Compound & Space group & Theory & Arsenic 4s band centre (filled states only, Fermi level at zero) [eV] & As 4p orbital occupancy per atom & Arsenic 4p band centre (filled states only, Fermi level at zero) [eV] \\
\hline
lanthanum zinc arsenide La$_2$ZnAs$_4$ & I$\bar{4}$m2 & DFT-r2SCAN & -10.17 & 3.7 & -2.14 \\